Compound & Symmetry & Theory & Result \\
\hline
C$_{3}$Ga$_{3}$Mo$_{2}$V$_{4}$ & C2/c, no. 15 & r²SCAN & 4p-projected electron count per Ga site in the occupied bands 2.2; centroid of the occupied Ga 4p PDOS (E$_{F}$ = 0) -3.62 eV; 2p-projected electron count per C site in the occupied bands 3.2; centroid of the occupied C 2p PDOS (E$_{F}$ = 0) -5.12 eV \\
Ir$_{3}$Ni$_{5}$ & P4/mmm, no. 123 & r²SCAN & 3d-projected electron count per Ni site in the occupied bands 8.8; centroid of the occupied Ni 3d PDOS (E$_{F}$ = 0) -2.20 eV; 5d-projected electron count per Ir site in the occupied bands 7.9; centroid of the occupied Ir 5d PDOS (E$_{F}$ = 0) -3.95 eV \\
Mg2CdO3 & Cc & r²SCAN & 4d-projected electron count per Cd site in the occupied bands 10; normalized first moment of the occupied Cd 4d projected density of states about the VBM -6.16 eV; 2p-projected electron count per O site in the occupied bands 5.5; normalized first moment of the occupied O 2p projected density of states about the VBM -1.47 eV \\
As$_{4}$CuH$_{10}$O$_{16}$ & P-1, no. 2 & r²SCAN+U+rVV10 & 4p-projected electron count per As site in the occupied bands 1.2; normalized first moment of the occupied As 4p projected density of states about the VBM -5.26 eV; 2p-projected electron count per O site in the occupied bands 5.0; normalized first moment of the occupied O 2p projected density of states about the VBM -2.96 eV \\
Ir$_{2}$La$_{4}$Zn & Cm, no. 8 & r²SCAN & 3d-projected electron count per Zn site in the occupied bands 9.9; centroid of the occupied Zn 3d PDOS (E$_{F}$ = 0) -7.41 eV \\
Ti2NiIrCu2Ga2 & P-4m2 & r²SCAN & 3d-projected electron count per Ti site in the occupied bands 2.9; centroid of the occupied Ti 3d PDOS (E$_{F}$ = 0) -2.32 eV; 3d-projected electron count per Ni site in the occupied bands 8.8; centroid of the occupied Ni 3d PDOS (E$_{F}$ = 0) -2.15 eV; 5d-projected electron count per Ir site in the occupied bands 8.0; centroid of the occupied Ir 5d PDOS (E$_{F}$ = 0) -3.30 eV \\
CrCm$_{2}$N$_{4}$ & Pnma, no. 62 & r²SCAN & 3d-projected electron count per Cr site in the occupied bands 4.2; normalized first moment of the occupied Cr 3d projected density of states about the VBM -3.99 eV; number of electrons in occupied 6d states per curium atom 1.3; ε_6d − E$_{VBM}$ (Cm, occupied states) -3.07 eV; number of electrons in occupied 5f states per curium atom 7.1; ε_5f − E$_{VBM}$ (Cm, occupied states) -2.16 eV \\
CaHg2CdF8 & I-4m2 & r²SCAN & 5d-projected electron count per Hg site in the occupied bands 9.9; normalized first moment of the occupied Hg 5d projected density of states about the VBM -3.27 eV; 4d-projected electron count per Cd site in the occupied bands 10; normalized first moment of the occupied Cd 4d projected density of states about the VBM -5.05 eV; 2p-projected electron count per F site in the occupied bands 5.7; normalized first moment of the occupied F 2p projected density of states about the VBM -2.04 eV \\
Bi4Ta2O11 & P-1 & r²SCAN & 6s-projected electron count per Bi site in the occupied bands 1.8; normalized first moment of the occupied Bi 6s projected density of states about the VBM -8.13 eV; 6p-projected electron count per Bi site in the occupied bands 1.3; normalized first moment of the occupied Bi 6p projected density of states about the VBM -3.72 eV; 5d-projected electron count per Ta site in the occupied bands 2.3; normalized first moment of the occupied Ta 5d projected density of states about the VBM -3.99 eV \\
Cl$_{2}$I$_{4}$NaU & C2, no. 5 & r²SCAN+U & 6d-projected electron count per U site in the occupied bands 2.6; 5f-projected electron count per U site in the occupied bands 2.8; normalized first moment of the occupied U 5f projected density of states about the VBM -1.12 eV; 5p-projected electron count per I site in the occupied bands 5.2; normalized first moment of the occupied I 5p projected density of states about the VBM -1.14 eV; 3p-projected electron count per Cl site in the occupied bands 5.3 \\
Al$_{3}$CSc$_{3}$ & Fd-3m, no. 227 & r²SCAN & 3d-projected electron count per Sc site in the occupied bands 1.8; centroid of the occupied Sc 3d PDOS (E$_{F}$ = 0) -2.05 eV; 3p-projected electron count per Al site in the occupied bands 2.4; 2p-projected electron count per C site in the occupied bands 3.5; centroid of the occupied C 2p PDOS (E$_{F}$ = 0) -2.50 eV \\
AsC$_{2}$Sc$_{6}$Se$_{3}$ & C2/m, no. 12 & r²SCAN & 4p-projected electron count per As site in the occupied bands 4.1; centroid of the occupied As 4p PDOS (E$_{F}$ = 0) -3.16 eV; 4p-projected electron count per Se site in the occupied bands 4.8; centroid of the occupied Se 4p PDOS (E$_{F}$ = 0) -4.20 eV \\